First-principles data

Within a dielectric-dependent hybrid with spin–orbit coupling, the interface of Sr0.5Ba0.5GeO3 with YGaO3, (001) orientation, at the in-plane lattice constant of SrTiO3 (remark: this method failed a lab check: barrier for electrons) is found to have a ΔE_c (YGaO3 relative to Sr0.5Ba0.5GeO3) of 4.235 eV.

Within r2SCAN, the 4H-SiC (000-1)/LaZn4 interface is found to have an interfacial energy of 1.67 J/m^2.

Experimentally, the interface of AlP with GaP (zincblende) has a valence band offset of 0.55 eV (GaP's edge is the higher). Within r2SCAN+rVV10, cubic GaP (100) covered by cubic AlP (100), coincidence cell 2 is found to have a ΔE_v (AlP relative to GaP) of -0.61 eV.

Within r2SCAN+rVV10, R-3 Pd20Te7(11-20) on P-3m1 La2O3(0001) (remark: this method failed a lab check: work of separation) is found to have an interface separation energy of 0.88 J/m^2.

Within a dielectric-dependent hybrid with spin–orbit coupling, the interface of SrHfO3 with Sr0.5Pb0.5Sn0.5Ti0.5O3, (001) orientation, at the in-plane lattice constant of Sr0.5Pb0.5Sn0.5Ti0.5O3 (remark: this method failed a lab check: barrier for electrons) is found to have a ΔE_c (Sr0.5Pb0.5Sn0.5Ti0.5O3 relative to SrHfO3) of -1.373 eV.

Within r2SCAN+rVV10, P-421c Pd4S(110) on Pnma PtSi(011) is found to have an interface separation energy of 3.66 J/m^2, a closest atomic contact across the interface of 2.38 Å and a work function of Pd4S minus that of PtSi of -0.46 eV.

the interface of BaSnO3 with LaIn0.5Sc0.5O3, (001) orientation, at the in-plane lattice constant of LaIn0.5Sc0.5O3 was studied in a dielectric-dependent hybrid with spin–orbit coupling (remark: this method failed a lab check: barrier for electrons), where its ΔE_c (LaIn0.5Sc0.5O3 relative to BaSnO3) equals 3.713 eV.

the interface of PbTi0.25Hf0.75O3 with LaY0.25Sc0.75O3, (001) orientation, at the in-plane lattice constant of PbTi0.25Hf0.75O3 was studied in a dielectric-dependent hybrid with spin–orbit coupling (remark: this method failed a lab check: barrier for electrons), where its ΔE_c (LaY0.25Sc0.75O3 relative to PbTi0.25Hf0.75O3) equals 2.120 eV.

Within r2SCAN+rVV10 with HSE06 band edges, P63/mmc WSe2(0001) on P4/nmm LaOF(001) is found to have a ΔE_v (WSe2 relative to LaOF) of 1.69 eV and a ΔE_c (WSe2 relative to LaOF) of -3.28 eV.

Within r2SCAN+rVV10 with HSE06 band edges, cubic SrTiO3 (110) covered by hexagonal Zr5Ge3 (10-10) (remark: this method failed a lab check: a barrier's change between two metals on one substrate) is found to have a Schottky barrier Φ_n of 0.08 eV and a Schottky barrier Φ_p of 3.25 eV.

orthorhombic Sr3P4 (010) with a cubic PbTiO3 (110) overlayer was studied in r2SCAN+rVV10, where its interface separation energy equals 1.14 J/m^2 and its closest atomic contact across the interface equals 2.31 Å.

Within r2SCAN with HSE06 band edges, crystalline TaTiN2 on amorphous HfSiO4 with 2 O/nm² between them (remark: a learned potential made the glass; doubtful) is found to have a Schottky barrier Φ_p of 4.208 eV.